At the r²SCAN level, LaBa2SbO6 [Pn-3] shows an electron DOS effective mass of 0.64 mₑ, a 300 K effective density of conduction-band states NC of 1.3e+19 per cm³, an energy difference between the first and second conduction bands of 0.04 eV, a hole effective mass of 2.8 mₑ, a hole DOS mass mdh of 6.8 mₑ and an effective density of states for holes at T = 300 K of 4.4e+20 per cm³.
At the r2SCAN+rVV10 level, La6Ge2AsTe3 [C2/m] shows a free-carrier plasma frequency of 2.60 eV, a root mean square (RMS) electron velocity on the Fermi surface of 5.91 ×10⁵ m/s, a product of resistivity and mean free path of 43.6 ×10⁻¹⁶ Ω m², a plasma frequency along the direction where it is lowest of 2.40 eV, a plasma frequency along the direction where it is highest of 2.75 eV and a product of bulk resistivity and mean free path (ρ0λ) along the optimal axis of 38.8 ×10⁻¹⁶ Ω m².